DFT results

* Ga<sub>4</sub>PtNi<sub>3</sub> (R3): DFT-r2SCAN elastic constant (C11) 250 GPa, elastic constant (C12) 120 GPa, elastic constant (C13) 131 GPa, elastic constant (C33) 255 GPa, elastic constant (C44) 73.4 GPa, elastic constant (C14) 2.4 GPa
* PdNi<sub>2</sub> (Fd-3m): DFT-r2SCAN reflectance (450 nm) 68 %, reflectance (550 nm) 64 %, reflectance (633 nm) 60 %, reflectance (650 nm) 62 %
* Ca3Ag3In8 (Immm): DFT-r2SCAN states at the Fermi level per eV per atom of its element (Ca 3d) 0.24, states at the Fermi level per eV per atom of its element (Ag 4d) 0.036, states at the Fermi level per eV per atom of its element (In 5s) 0.036, states at the Fermi level per eV per atom of its element (In 5p) 0.24
* AuPd<sub>3</sub>Ca<sub>4</sub> (Pmm2): DFT-r2SCAN absorption of a small sphere in water (400 to 700 nm) 28 μm²/μm³, absorption of a small sphere in water (700 to 1350 nm) 6.3 μm²/μm³